Calculated properties

| formula | space group | system | expt. | functional | result |
|---|---|---|---|---|---|
| AlZnON | #31 | - | - | DFT-r2SCAN | calculated density 4.62 g cm⁻³; energy relative to competing phases -6 meV/atom; cohesive energy per atom 4.86 eV/atom |
| Zn₄MgS₅ | #156 | - | - | DFT-r2SCAN | calculated density 3.67 g cm⁻³; energy relative to competing phases 18 meV/atom; cohesive energy per atom 3.34 eV/atom |
| VNi6Ge | P4/mmm | - | - | DFT-r2SCAN | calculated density 8.98 g cm⁻³; energy relative to competing phases 53 meV/atom; cohesive energy per atom 4.74 eV/atom; D(EF) 0.92 per eV per atom |
| ScGa24B7N32 | P1 | no spin | - | DFT-r2SCAN | calculated density 5.58 g cm⁻³; cohesive energy per atom 4.84 eV/atom |
| Tb₂SeF₄ | #166 | - | - | DFT-r2SCAN | calculated density 7.78 g cm⁻³; energy relative to competing phases 11 meV/atom |
| LiZr3Te6 | P-31m | - | - | optB86b-vdW | calculated density 6.19 g cm⁻³; energy relative to competing phases -1 meV/atom; D(EF) 0.39 per eV per atom |
| Co₂PrAs₂ | #139 | - | - | DFT-r2SCAN | calculated density 8.08 g cm⁻³; energy relative to competing phases 65 meV/atom; D(EF) 0.42 per eV per atom |
| Fe₃ZrGe₂ | #62 | - | - | DFT-r2SCAN | calculated density 7.72 g cm⁻³; energy relative to competing phases 68 meV/atom; cohesive energy per atom 4.85 eV/atom; D(EF) 0.42 per eV per atom |
| La4Zn3Bi8 | I-42m | - | - | r2SCAN+rVV10 | calculated density 9.15 g cm⁻³; energy relative to competing phases 22 meV/atom; cohesive energy per atom 3.51 eV/atom; D(EF) 0.27 per eV per atom |
| NaCH₂ON₅·2H₂O | #15 | - | - | DFT-r2SCAN | calculated density 1.68 g cm⁻³; energy relative to competing phases 250 meV/atom; cohesive energy per atom 3.95 eV/atom |
| Hg₅Te₄Se | #160 | - | - | r2SCAN+rVV10 | calculated density 7.88 g cm⁻³; energy relative to competing phases 14 meV/atom; cohesive energy per atom 1.81 eV/atom; D(EF) 0.01 per eV per atom |
| Rh₃CaSi₂ | #74 | - | - | DFT-r2SCAN | calculated density 7.06 g cm⁻³; energy relative to competing phases -18 meV/atom; cohesive energy per atom 5.61 eV/atom; D(EF) 0.34 per eV per atom |
| Cd₉Mg₂Sr | #141 | - | - | DFT-PBEsol | calculated density 7.12 g cm⁻³; energy relative to competing phases -4 meV/atom; D(EF) 0.26 per eV per atom |
| Ta₁₁Li₆₀AsO₆₀ | #12 | - | - | DFT-r2SCAN | calculated density 4.51 g cm⁻³; energy relative to competing phases 12 meV/atom; cohesive energy per atom 5.16 eV/atom |
| GaAlN2 | P3m1 | - | - | DFT-r2SCAN | calculated density 4.75 g cm⁻³; energy relative to competing phases 8 meV/atom; cohesive energy per atom 5.14 eV/atom |
| CaB2 | P6/mmm | - | - | DFT-r2SCAN | calculated density 2.80 g cm⁻³; cohesive energy per atom 5.03 eV/atom; D(EF) 0.294 per eV per atom |
| La4Sn2Br3 | P-3m1 | - | - | optB86b-vdW | calculated density 5.65 g cm⁻³; energy relative to competing phases 67 meV/atom; D(EF) 0.29 per eV per atom |
| Sb₄TeS₂ | #166 | - | - | optB88-vdW | calculated density 5.60 g cm⁻³; energy relative to competing phases 65 meV/atom; D(EF) 0.06 per eV per atom |
| Mn5Si3-type Zr₅Si₃ | #193 | - | density 6.04 g/cm³ (X-ray) | DFT-PBEsol | calculated density 5.98 g cm⁻³; energy relative to competing phases 27 meV/atom; D(EF) 0.39 per eV per atom |
| Ba₃SbAs | #14 | - | - | r2SCAN+rVV10 | calculated density 4.96 g cm⁻³; energy relative to competing phases 28 meV/atom; cohesive energy per atom 3.80 eV/atom |
| Al₃Ho₂Si₂ | #12 | - | - | DFT-r2SCAN | calculated density 5.93 g cm⁻³; energy relative to competing phases -7 meV/atom; D(EF) 0.27 per eV per atom |
| AlSc₃N₂ | #194 | - | - | DFT-r2SCAN | calculated density 3.62 g cm⁻³; energy relative to competing phases 60 meV/atom; cohesive energy per atom 5.78 eV/atom; D(EF) 0.35 per eV per atom |
| Ni₁₂Mn₃Ta | #123 | - | - | DFT-r2SCAN | calculated density 9.55 g cm⁻³; energy relative to competing phases 8 meV/atom; cohesive energy per atom 4.82 eV/atom; D(EF) 0.55 per eV per atom |
| Nb₄O₅ | #137 | - | - | r2SCAN+rVV10 | calculated density 7.07 g cm⁻³; energy relative to competing phases -4 meV/atom; cohesive energy per atom 7.05 eV/atom |